{"formula": "Ir2Nb", "sg": "I4_1/amd, tetragonal", "xc": "DFT (LDA)", "remark": "doubtful: it includes the strain energy of another functional's geometry", "ΔHf [eV atom⁻¹]": -0.58}
{"formula": "CuSbSe", "sg": "Pnma, orthorhombic", "case": "neutral vacant Cu site, 24-atom cell, from the pure elements", "xc": "mBEEF", "remark": "doubtful: it includes the strain energy of another functional's geometry", "defect formation enthalpy ΔHf [eV]": 0.18}
{"formula": "TiPtIn", "sg": "P-62m", "xc": "MACE-MPA-0 (machine-learned potential)", "bulk modulus B [GPa]": 142}
{"formula": "Pt8Ti", "sg": "I4/mmm, tetragonal", "case": "(100) slab, 16.6 Å film", "xc": "v2-sregTM", "WF [eV]": 5.21}
{"formula": "Al4CuMo", "sg": "I4/mmm, tetragonal", "case": "neutral vacant Mo site, 24-atom cell", "xc": "DFT (r2SCAN)", "density of states within about 0.4 eV of the Fermi energy [states/eV per atom]": 0.331}
{"formula": "Al4MgO7", "sg": "C2/c, monoclinic", "xc": "hybrid DFT (HSE06)", "lattice parameter a [Å]": 12.35, "lattice parameter b [Å]": 8.658, "unit cell dimension c [Å]": 5.265}
{"formula": "Hf3Co2Ni2Si5", "sg": "Pmm2", "case": "neutral H interstitial, 24-atom cell", "xc": "DFT-PBEsol", "density of states within about 0.4 eV of the Fermi energy [states/eV per atom]": 0.489}
{"formula": "Pd3V", "sg": "Pm-3m, cubic", "case": "Cd at the Pd position, 1 in 24", "xc": "HSE03", "remark": "not the ground state; doubtful", "total magnetic moment per cell [Bohr magnetons]": 15.36}
{"formula": "ZnCd4Te5", "sg": "Cm, monoclinic", "case": "(010) slab, 6.8 Å film", "xc": "hybrid DFT (HSE06)", "EA [eV]": 3.43}
{"formula": "zircon-type VLuO4", "case": "Sc at the Lu position, 1 in 8", "xc": "r2SCAN+D3(BJ)-ATM", "substitution energy E_sub [eV]": 0.73}
{"formula": "WMoRh2Co4", "sg": "Amm2", "xc": "PBEsol+DMFT", "maximum long-time d-shell magnetic moment in the paramagnetic phase [Bohr magnetons]": 0.348, "largest instantaneous d-shell moment m_inst [Bohr magnetons]": 1.788}
{"formula": "PdPt4Co", "sg": "P4/mmm, tetragonal", "case": "(110) slab, 7.7 Å film", "xc": "DFT-PBEsol", "density of states within about 0.2 eV of the Fermi energy [states/eV per atom]": 1.336, "degree of spin polarisation around EF [%]": -17.33, "highest spin moment of any atom [Bohr magnetons]": 2.108}
{"formula": "Bi5Sn2Sr4", "sg": "P2/m, monoclinic", "case": "(100) slab, 16.0 Å film", "xc": "DFT (LDA)", "calculated band-gap energy [eV]": 0.00}
{"formula": "Ga3CuIr4La2", "sg": "P-4m2, tetragonal", "case": "neutral vacant Ir site (site 1 of 3), 30-atom cell, from the pure elements", "xc": "PET-MAD-S 1.6 (machine-learned potential)", "defect formation enthalpy ΔHf [eV]": 1.14}
{"formula": "HfScP2", "sg": "R-3m, rhombohedral", "case": "(10-10) slab, 4.2 Å film", "xc": "MS0", "calculated band-gap energy [eV]": 0.00}
{"formula": "AlMn2Ti", "sg": "Fm-3m, cubic", "xc": "N12", "density of states within about 0.4 eV of the Fermi energy [states/eV per atom]": 0.865, "degree of spin polarisation around EF [%]": -72.57, "highest spin moment of any atom [Bohr magnetons]": 1.763}
{"formula": "MnAgSe2", "sg": "P-3m1, trigonal", "xc": "DFT-PBEsol", "volume per atom [Å^3/atom]": 19.1}
{"formula": "CdCl2-type NiO2", "case": "2D sheet, 4 layers", "xc": "HSE12", "calculated band-gap energy [eV]": 3.17}
{"formula": "NiPdPt6", "sg": "P4/mmm, tetragonal", "xc": "PBEsol+DMFT", "maximum long-time d-shell magnetic moment in the paramagnetic phase [Bohr magnetons]": 0.579, "largest instantaneous d-shell moment m_inst [Bohr magnetons]": 1.076}
{"formula": "ZnCd4SeTe4", "sg": "Cm, monoclinic", "case": "(010) slab, 6.7 Å film", "xc": "r2SCAN+D4", "remark": "doubtful: it includes the strain energy of another functional's geometry", "surface energy per unit area [J m⁻²]": 0.38}
{"formula": "In2STe2", "sg": "Imm2", "case": "(100) surface, 4.4 Å film", "xc": "rev-vdW-DF2", "remark": "doubtful: it includes the strain energy of another functional's geometry", "surface energy per unit area [J m⁻²]": 0.35}
{"formula": "YSc6InN8", "sg": "C2/m", "case": "neutral In-on-Sc antisite (site 1 of 3), 32-atom cell, from the pure elements", "xc": "r2SCAN+SOC", "remark": "doubtful: it includes the strain energy of another functional's geometry", "defect formation enthalpy ΔHf [eV]": 4.54}
{"formula": "monoclinic ScNa3F6", "case": "(001) slab, 8.1 Å film", "xc": "DFT-PBEsol", "calculated band-gap energy [eV]": 6.40}
{"formula": "Sb2SSeI2", "sg": "Pm", "xc": "HISS+SOC", "calculated direct band gap [eV]": 1.768, "orientationally averaged effective hole mass (harmonic average) [m_e]": 0.869}